Zn migration by the vacancy mechanism in ZrC (space group Fm-3m) (on C's site, paired with a vacancy of C) was studied in PBEsol on r2SCAN geometries (remark: not checked against measurements), where its solute–vacancy binding energy (positive = attractive) equals 0.09 eV.

MoO$_{2}$I$_{2}$ on I/Mo(321) at an I precoverage of 5.4 atoms/nm² (slab cell with a surface area of 1.11 nm²) was studied in rev-vdW-DF2 (remark: this method missed its lab check on clean surfaces; the layer rearranges into a higher form than its reference, and a lower one may exist), where its adsorption energy ΔE$_{ads}$ (exothermic negative) equals -4.10 eV.

Within HSE06 ΔSCF on r2SCAN+rVV10 geometries, a C atom (in C6H16NSi; bonded to H, 2 C and N; one of 2 alike) of reacted SiH3(NiPr2) (split into C6H16NSi (on Al and O) and H (on Al)) on bare α-Al2O3(0001) (coverage 0.73 per nm²) (remark: not checked against measurements; other products may be lower) is found to have a core-level C 1s binding-energy shift (relative to C bonded to H, N and 2 C in gaseous SiH3(NiPr2)) of 0.00 eV.

Within RPBE//rev-vdW-DF2, Si$_{2}$H$_{6}$ adsorbed on Si-terminated PtSi(011) (axes b < a < c) precovered with 15.8 Si per nm² (slab cell with a surface area of 1.58 nm²) (remark: the same calculation in rev-vdW-DF2 missed its lab check on clean surfaces; the search may have missed a lower arrangement of the layer) is found to have an adsorption energy ΔE$_{ads}$ (exothermic negative) of 0.23 eV and a ΔE$_{ads}$ relative to the clean surface (positive = weaker adsorption) of 0.01 eV.